DFT results

We ran transition-state theory on optB88-vdW//r²SCAN+rVV10 on the reaction [C4H10Si]H* + Ru(EtCp)2 → [C4H10Si]Ru(EtCp)* + EtCpH (Ru(EtCp)2 = bis(ethylcyclopentadienyl)ruthenium) at a full inhibitor layer of butylsilane (bound by SiH3(nBu) → SiC4H11* + ½ H2; 6.1 per nm²), less one molecule per cell, on clean Cu(111) (1.48 nm² cell, gas at 10 Pa) (remark: not checked against measurements; from a constrained structure, not a true saddle; its electronic state is in doubt; the final products' energy is unknown; with estimated vibrations) and found that its log10 of the net rate per site in s⁻¹, ignoring competing reactions (150 °C) is -59.6, its log10 of the net rate per site in s⁻¹, ignoring competing reactions (250 °C) is -48.3 and its log10 of the net rate per site in s⁻¹, ignoring competing reactions (350 °C) is -40.6. We ran transition-state theory on optB88-vdW//r²SCAN+rVV10 on the reaction N-H* + CCTBA → N-Co2(CO)6(C6H10·H)* (with further changes of bonds; CCTBA = dicobalt hexacarbonyl tert-butylacetylene) on non-crystalline Si<sub>3</sub>N<sub>4</sub> with 4.3 surface NH<sub>2</sub> and 4.3 surface NH per square nanometer (1.16 nm² cell, gas at 10 Pa) (remark: r2SCAN+rVV10 missed its lab check on sticking probabilities; a higher saddle may lie on the way; a lower path may exist; a lower, reacted state exists; its edge-sharing tetrahedra may be unusually reactive; one patch of a glass that a learned potential made; other bonds change too; the product can fall back, so it assumes a further step that takes 1 s; the slab has a lower form; with estimated vibrations) and found that its log10 of the net rate per site in s⁻¹, ignoring competing reactions (150 °C) is -13.6, its log10 of the net rate per site in s⁻¹, ignoring competing reactions (250 °C) is -11.1, its log10 of the net rate per site in s⁻¹, ignoring competing reactions (350 °C) is -10.5 and its log10 of the net rate per site in s⁻¹, ignoring competing reactions (450 °C) is -10.9. When the reaction Ru(tmm)(CO)3 → RuC7H6O3* (in which the surface's O-H bond parts; Ru(tmm)(CO)3 = tricarbonyl(trimethylenemethane)ruthenium) at a full inhibitor layer of butanethiol (bound by BuSH + OH* → C4H9S* + H2O; 5.8 per nm²) on hydroxylated (0001) surface of hexagonal La<sub>2</sub>O<sub>3</sub> with 10.0 OH groups per nm² (1.20 nm² cell, gas at 10 Pa) is calculated with transition-state theory on r²SCAN+rVV10 (remark: not checked against measurements; from a constrained structure, not a true saddle; the final products' energy is unknown; the slab has a lower form; the surface has many forms, and lower ones may exist; with estimated vibrations), the log10 of the net rate per site in s⁻¹, ignoring competing reactions (150 °C) is -64.1, the log10 of the net rate per site in s⁻¹, ignoring competing reactions (250 °C) is -52.1 and the log10 of the net rate per site in s⁻¹, ignoring competing reactions (350 °C) is -43.9. When the reaction PH2(tBu) → PH(tBu)* + H* (PH2(tBu) = (tert-butyl)phosphine) on Si<sub>0.5</sub>Ge<sub>0.5</sub>(100)-(2×1) with the dangling bond of each dimer atom saturated by one Cl (1.22 nm² cell, gas at 10 Pa) is calculated with transition-state theory on optB88-vdW//r²SCAN+rVV10 (remark: r2SCAN+rVV10 missed its lab check on sticking probabilities; a lower, reacted state exists; one random arrangement of the alloy; the product can fall back, so it assumes a further step that takes 1 s; with estimated vibrations), the log10 of the net rate per site in s⁻¹, ignoring competing reactions (150 °C) is -15.9, the log10 of the net rate per site in s⁻¹, ignoring competing reactions (250 °C) is -15.4, the log10 of the net rate per site in s⁻¹, ignoring competing reactions (350 °C) is -15.0 and the log10 of the net rate per site in s⁻¹, ignoring competing reactions (450 °C) is -14.7. We ran transition-state theory on optB88-vdW//r²SCAN+rVV10 on the reaction [C4H9O3P]* + HfCl4 → Cl* + [C4H9O3P]HfCl3* at a full inhibitor layer of butylphosphonic acid (bound by BuPO3H2 → PC4H10O3* + H*; 2.8 per nm²), less one molecule per cell, on Co native oxide surface model: wurtzite CoO(0001), 5.7 OH/nm², all bridging (1.40 nm² cell, gas at 10 Pa) (remark: not checked against measurements; from a constrained structure, not a true saddle; the product can fall back, so it assumes a further step that takes 1 s; this method nearly closes the oxide's gap; with estimated vibrations) and found that its log10 of the net rate per site in s⁻¹, ignoring competing reactions (150 °C) is -9.0, its log10 of the net rate per site in s⁻¹, ignoring competing reactions (250 °C) is -7.1 and its log10 of the net rate per site in s⁻¹, ignoring competing reactions (350 °C) is -5.8. When the reaction Mo(CO)6 → Mo(CO)5* + CO* at a full inhibitor layer of acetic acid (bound by AcOH → C2H3O* + O* + ½ H2; 3.9 per nm²) on clean Mo(110) (1.54 nm² cell, gas at 10 Pa) is calculated with transition-state theory on r²SCAN+rVV10 (remark: not checked against measurements; from a constrained structure, not a true saddle; other bonds change too; with estimated vibrations), the log10 of the net rate per site in s⁻¹, ignoring competing reactions (150 °C) is -8.8, the log10 of the net rate per site in s⁻¹, ignoring competing reactions (250 °C) is -7.8 and the log10 of the net rate per site in s⁻¹, ignoring competing reactions (350 °C) is -7.1. When the reaction Mo(CO)6 → Mo(CO)5* + CO* at a full inhibitor layer of pyridine (bound by pyridine → C5H4N* + ½ H2; 4.5 per nm²) on clean (100) surface of TiN (1.78 nm² cell, gas at 10 Pa) is calculated with transition-state theory on optB88-vdW//r²SCAN+rVV10 (remark: not checked against measurements; from a constrained structure, not a true saddle; its electronic state is in doubt; the final products' energy is unknown; the inhibitors move aside, over an unknown barrier; with estimated vibrations), the log10 of the net rate per site in s⁻¹, ignoring competing reactions (150 °C) is -47.6, the log10 of the net rate per site in s⁻¹, ignoring competing reactions (250 °C) is -38.9 and the log10 of the net rate per site in s⁻¹, ignoring competing reactions (350 °C) is -33.0. We ran transition-state theory on r²SCAN+rVV10 on the reaction [C5H7O2]* + WCl5 → Cl* + [C5H7O2]WCl4* at a full inhibitor layer of acetylacetone (enol) (bound by Hacac + OH* → C5H7O2* + H2O; 3.6 per nm²), less one molecule per cell, on non-crystalline Al<sub>2</sub>O<sub>3</sub> with 7.2 surface OH groups per square nanometer (1.11 nm² cell, gas at 10 Pa) (remark: not checked against measurements; a surface atom is drawn up, over an unknown barrier; from a constrained structure, not a true saddle; includes a rearrangement of the surface; one patch of a glass that a learned potential made; the product can fall back, so it assumes a further step that takes 1 s; the slab has a lower form; with estimated vibrations) and found that its log10 of the net rate per site in s⁻¹, ignoring competing reactions (250 °C) is -0.4, its log10 of the net rate per site in s⁻¹, ignoring competing reactions (400 °C) is -3.5 and its log10 of the net rate per site in s⁻¹, ignoring competing reactions (550 °C) is -5.4. We ran transition-state theory on r²SCAN+rVV10 on the reaction Hf(OtBu)4 → C16H35HfO4* + H* (by C-H scission; Hf(OtBu)4 = tetrakis(tert-butoxo)hafnium) at a full inhibitor layer of butanethiol (bound by BuSH → C4H9S* + ½ H2; 6.1 per nm²), less one molecule per cell, on clean W(110) (1.48 nm² cell, gas at 10 Pa) (remark: not checked against measurements; assumes that the H is carried off; the reference layer relaxed to a lower form; with estimated vibrations) and found that its log10 of the net rate per site in s⁻¹, ignoring competing reactions (150 °C) is -27.6, its log10 of the net rate per site in s⁻¹, ignoring competing reactions (250 °C) is -23.8 and its log10 of the net rate per site in s⁻¹, ignoring competing reactions (350 °C) is -21.1. When the reaction [C2H3O2]* + Ru(acac)3 → acac* + [C2H3O2]Ru(acac)2* (Ru(acac)3 = tris(acetylacetonato)ruthenium) at a full inhibitor layer of acetic acid (bound by AcOH → C2H3O2* + ½ H2; 7.6 per nm²) on clean Ru(0001) (1.57 nm² cell, gas at 10 Pa) is calculated with transition-state theory on r²SCAN+rVV10 (remark: not checked against measurements; a structure isn't fully relaxed; a surface atom is drawn up, over an unknown barrier; from a constrained structure, not a true saddle; the final products' energy is unknown; with estimated vibrations), the log10 of the net rate per site in s⁻¹, ignoring competing reactions (150 °C) is -69.7, the log10 of the net rate per site in s⁻¹, ignoring competing reactions (250 °C) is -57.8 and the log10 of the net rate per site in s⁻¹, ignoring competing reactions (350 °C) is -49.6. When the reaction [C4H9S]* + Ru(tmm)(CO)3 → [C4H9S]Ru(tmm)(CO)2* + CO (Ru(tmm)(CO)3 = tricarbonyl(trimethylenemethane)ruthenium) at a full inhibitor layer of butanethiol (bound by BuSH → C4H9S* + H*; 4.4 per nm²) on NiSi(010) without adsorbates, in the Pnma convention that takes b as the shortest axis (1.13 nm² cell, gas at 10 Pa) is calculated with transition-state theory on optB88-vdW//r²SCAN+rVV10 (remark: not checked against measurements; a higher saddle may lie on the way; from a constrained structure, not a true saddle; the slab has a lower form; with estimated vibrations), the log10 of the net rate per site in s⁻¹, ignoring competing reactions (150 °C) is -27.6, the log10 of the net rate per site in s⁻¹, ignoring competing reactions (250 °C) is -22.9 and the log10 of the net rate per site in s⁻¹, ignoring competing reactions (350 °C) is -19.6. When the reaction [C6H4FN]H* + Hf(NMe2)4 → [C6H4FN]Hf(NMe2)3* + HNMe2 (Hf(NMe2)4 = tetrakis(dimethylamido)hafnium) at a full inhibitor layer of FC6H4NH2 (bound by FC6H4NH2 + OH* → C6H5NF* + H2O; 3.3 per nm²) on non-crystalline HfO<sub>2</sub> with 6.7 surface OH groups per square nanometer (1.19 nm² cell, gas at 10 Pa) is calculated with transition-state theory on ωB97M-V//r²SCAN+rVV10 (remark: not checked against measurements; an unconfirmed saddle; one patch of a glass that a learned potential made; other bonds change too; with estimated vibrations), the log10 of the net rate per site in s⁻¹, ignoring competing reactions (150 °C) is -11.3, the log10 of the net rate per site in s⁻¹, ignoring competing reactions (250 °C) is -10.6 and the log10 of the net rate per site in s⁻¹, ignoring competing reactions (350 °C) is -10.0. When the reaction Cl* + RuO4 → RuO4Cl* (bound by one of its O in the place of that Cl) on α-cristobalite SiO2(101) with 4.9 Cl per nm² (1.63 nm² cell, gas at 10 Pa) is calculated with transition-state theory on optB88-vdW//r²SCAN+rVV10 (remark: r2SCAN+rVV10 missed its lab check on sticking probabilities; the product can fall back, so it assumes a further step that takes 1 s), the log10 of the net rate per site in s⁻¹, ignoring competing reactions (150 °C) is -15.0, the log10 of the net rate per site in s⁻¹, ignoring competing reactions (250 °C) is -14.5, the log10 of the net rate per site in s⁻¹, ignoring competing reactions (350 °C) is -14.1 and the log10 of the net rate per site in s⁻¹, ignoring competing reactions (450 °C) is -13.8. When the reaction Ge-H* + MoO2Cl2 → Ge-(MoO2Cl2·H)* on Ge(100)-(2×1), with one H on each dimer atom (1.28 nm² cell, gas at 10 Pa) is calculated with transition-state theory on r²SCAN+rVV10 (remark: this method missed its lab check on sticking probabilities; the product can fall back, so it assumes a further step that takes 1 s; with estimated vibrations), the log10 of the net rate per site in s⁻¹, ignoring competing reactions (150 °C) is -11.3, the log10 of the net rate per site in s⁻¹, ignoring competing reactions (250 °C) is -11.7, the log10 of the net rate per site in s⁻¹, ignoring competing reactions (350 °C) is -12.0 and the log10 of the net rate per site in s⁻¹, ignoring competing reactions (450 °C) is -12.2. We ran transition-state theory on optB88-vdW//r²SCAN+rVV10 on the reaction O-H* + MoCl5 → O-MoCl4* + HCl at a full inhibitor layer of (dimethylamino)trimethylsilane (bound by SiMe3(NMe2) + H* → SiC3H9* + C2H7N; 2.3 per nm²), less one molecule per cell, on hydroxylated rutile SnO2(110), with 4.7 terminal OH and 4.7 bridging OH per nm² (1.29 nm² cell, gas at 10 Pa) (remark: not checked against measurements; sensitive to the slab's thickness; with estimated vibrations) and found that its log10 of the net rate per site in s⁻¹, ignoring competing reactions (250 °C) is 4.1, its log10 of the net rate per site in s⁻¹, ignoring competing reactions (400 °C) is 3.8 and its log10 of the net rate per site in s⁻¹, ignoring competing reactions (550 °C) is 3.2. We ran transition-state theory on r²SCAN+rVV10 on the reaction N-H* + MoCl5 → N-MoCl4* + HCl on amorphous Si<sub>2</sub>N<sub>2</sub>O (1.7 NH<sub>2</sub>/nm², 3.4 OH/nm², 3.4 NH/nm²) (1.18 nm² cell, gas at 10 Pa) (remark: this method missed its lab check on sticking probabilities; includes a surface proton's move; its edge-sharing tetrahedra may be unusually reactive; one patch of a glass that a learned potential made; the adsorbed by-product has given its proton to another atom; the slab has a lower form; with estimated vibrations) and found that its log10 of the net rate per site in s⁻¹, ignoring competing reactions (150 °C) is 3.0, its log10 of the net rate per site in s⁻¹, ignoring competing reactions (250 °C) is 3.5, its log10 of the net rate per site in s⁻¹, ignoring competing reactions (350 °C) is 2.7 and its log10 of the net rate per site in s⁻¹, ignoring competing reactions (450 °C) is 2.1. We ran transition-state theory on optB88-vdW//r²SCAN+rVV10 on the reaction MoO2(acac)* + H2 → MoHO(OH)(acac)* on amorphous TiO<sub>2</sub> with 4.1 OH per nm² after the reaction O-H* + MoO<sub>2</sub>(acac)2 → O-MoO<sub>2</sub>(acac)* + Hacac (1.46 nm² cell, gas at 10 Pa) (remark: not checked against measurements; one patch of a glass that a learned potential made; the precursor's own reaction is doubtful; the product can fall back, so it assumes a further step that takes 1 s; with estimated vibrations) and found that its log10 of the net rate per site in s⁻¹, ignoring competing reactions (150 °C) is -22.0, its log10 of the net rate per site in s⁻¹, ignoring competing reactions (250 °C) is -19.9, its log10 of the net rate per site in s⁻¹, ignoring competing reactions (350 °C) is -18.5 and its log10 of the net rate per site in s⁻¹, ignoring competing reactions (450 °C) is -17.5. We ran transition-state theory on optB88-vdW//r²SCAN+rVV10 on the reaction [C4H9O3P]H* + HfCl4 → [C4H9O3P]HfCl3* + HCl at a full inhibitor layer of butylphosphonic acid (bound by BuPO3H2 → PC4H10O3* + ½ H2; 4.8 per nm²) on clean Pt(111) (1.67 nm² cell, gas at 10 Pa) (remark: not checked against measurements; from a constrained structure, not a true saddle; with estimated vibrations) and found that its log10 of the net rate per site in s⁻¹, ignoring competing reactions (150 °C) is 2.1, its log10 of the net rate per site in s⁻¹, ignoring competing reactions (250 °C) is 1.7 and its log10 of the net rate per site in s⁻¹, ignoring competing reactions (350 °C) is 1.4. When the reaction Ru(Et-chd)* + H2 → Ru(H2)* + Et-chd (with the co-reactant's H-H bond parted) on amorphous Ta2O5 with 4.7 OH per nm², carrying the product of Ru(PhEt)(Et-chd) → RuC8H12* + C8H10* (and then C8H10 leaves to the gas) (1.27 nm² cell, gas at 10 Pa) is calculated with transition-state theory on rev-vdW-DF2//r²SCAN+rVV10 (remark: not checked against measurements; a barrierless path may exist; a higher saddle may lie on the way; a lower path may exist; includes a rearrangement of the surface; one patch of a glass that a learned potential made; the precursor's own reaction is doubtful; the slab has a lower form), the log10 of the net rate per site in s⁻¹, ignoring competing reactions (150 °C) is -13.1, the log10 of the net rate per site in s⁻¹, ignoring competing reactions (250 °C) is -10.1, the log10 of the net rate per site in s⁻¹, ignoring competing reactions (350 °C) is -8.0 and the log10 of the net rate per site in s⁻¹, ignoring competing reactions (450 °C) is -6.5.